DFT results

When LiAu$_{2}$ (Immm) is calculated with PBEsol, the electrical resistivity of a square nanowire 8 nm wide at room temperature is 7.5 micro-ohm cm.

When Th$_{2}$Si(P$_{2}$O$_{7}$)$_{3}$ (P2$_{1}$/m) (spin polarization neglected) is calculated with r2SCAN, the theoretical minimum vertical gap between the valence and conduction bands is 5.70 eV.

When InHfCl$_{4}$F (C2/m) is calculated with derived from G₀W₀@r2SCAN, the one-shot GW band gap is 4.84 eV.

When TaIr$_{2}$B$_{2}$ (Cc) is calculated with r2SCAN, the r.m.s. velocity on the Fermi surface is 2.72 10⁵ m/s.